Simulation summary

crystal	space group	system	method	remark	result
F⁻ attack on a Hf(OH)3-OHf(OH)3 cluster representing HfO2 with Hf–O bond rupture in aqueous medium	-	1 further explicit water, etchant at 1 mol/L, a path on which the metal first binds the new group	ωB97M-V/SMD//B3LYP-D4	this method missed its lab check; includes the metal's uptake of water; the metal may hold too few waters; with so few waters the separated reactants lie too high, so the etchant seems too reactive; forms with a further bridge, which can be much lower, were left out	ΔE_elec of the product complex vs. separated reactants -111.4 kJ mol⁻¹
zinc-blende SiGe	F-43m, no. 216	germanium–silicon divacancy, an ordered alloy, charge -3, spin 1/2, about C1 symmetry, nucleus: Si with 4 Ge at 2.41 to 2.45 Å, 5.57 Å from the atom with the most spin	HSE	sensitive to the k-mesh; rough, as it's sensitive to the k-mesh; the isotropic part lacks core polarization	²⁹Si Fermi contact term -32.0 MHz; anisotropic ²⁹Si hyperfine constant b (A∥ = a + 2b) -4.13 MHz
otherwise H-covered Si(001)-2×1	-	band of the antisymmetric stretch of H bonded to Ge and Si (one mode per cell) at the reacting site after the step Cl* + H* → HCl(g) (with both atoms from the first of two neighbouring top atoms that aren't dimerised (SiH-Cl and GeH-H); each site atom also has an outer H), 2.4 nm² cell	rev-vdW-DF2	the product may have lower forms	ω_harm 1410 1/cm
orthorhombic RhSi	Pnma, no. 62	Rh-rich by 0.2 at.%	PBEsol + dilute-defect thermodynamics	the same calculation in r2SCAN missed its lab check on diffusion in compounds	effective diffusion activation energy, Si vacancy mechanism, c direction, 300 °C, including vacancy formation and migration 2.46 eV; E_a,eff for Si_i-mediated diffusion along [001] at 300 °C (formation + migration) 4.97 eV